Calculated properties

compound	space group	functional	result
Fr2PuTe3	C2/m	r²SCAN+rVV10	sizes of spin moments (with spin-orbit coupling, Pu) 4.40 μB; sizes of spin moments (with spin-orbit coupling, Te) 0.14 μB
IrFe3Ti2	P63/mmc	r²SCAN	sizes of spin moments (with spin-orbit coupling, Ti) 0.94 μB; sizes of spin moments (with spin-orbit coupling, Fe) 2.56 μB; sizes of spin moments (with spin-orbit coupling, Ir) 0.37 μB; net spin moment (with spin-orbit coupling) 5.34 μB per formula unit
CuPt6Co5	Cmmm	r²SCAN	sizes of spin moments (with spin-orbit coupling, Co) 2.22 μB; sizes of spin moments (with spin-orbit coupling, Pt) 0.35 μB; net spin moment (with spin-orbit coupling) 12.63 μB per formula unit
CuAcRbO3	C2/m	r²SCAN+U	sizes of spin moments (with spin-orbit coupling, Cu) 0.52 μB
PtLi7O6	R3	r²SCAN	sizes of spin moments (with spin-orbit coupling, Pt) 0.15 μB; net spin moment (with spin-orbit coupling) 0.47 μB per formula unit
Nb2HfTe4Se2	P3m1	r²SCAN+rVV10	sizes of spin moments (with spin-orbit coupling, Nb) 0.62 μB; net spin moment (with spin-orbit coupling) 1.78 μB per formula unit
Tl9NpTe6	I4/m	r²SCAN+rVV10	sizes of spin moments (with spin-orbit coupling, Np) 3.70 μB; net spin moment (with spin-orbit coupling) 3.87 μB per formula unit
Co6Hf5Sc	Immm	r²SCAN	sizes of spin moments (with spin-orbit coupling, Sc) 0.23 μB; sizes of spin moments (with spin-orbit coupling, Hf) 0.21 μB; sizes of spin moments (with spin-orbit coupling, Co) 1.37 μB; net spin moment (with spin-orbit coupling) 5.03 μB per formula unit
NbNpBa2O6	C2/m	r²SCAN	sizes of spin moments (with spin-orbit coupling, Np) 2.98 μB; sizes of spin moments (with spin-orbit coupling, Nb) 0.17 μB; net spin moment (with spin-orbit coupling) 3.86 μB per formula unit
RuSrSbO6	P312	r²SCAN	sizes of spin moments (with spin-orbit coupling, Ru) 1.57 μB
Pt2FeK2O6	C2/m	r²SCAN+U	sizes of spin moments (with spin-orbit coupling, Fe) 3.49 μB
CuZn3W4O16	P2	r²SCAN+U	sizes of spin moments (with spin-orbit coupling, Cu) 0.76 μB; net spin moment (with spin-orbit coupling) 1.00 μB per formula unit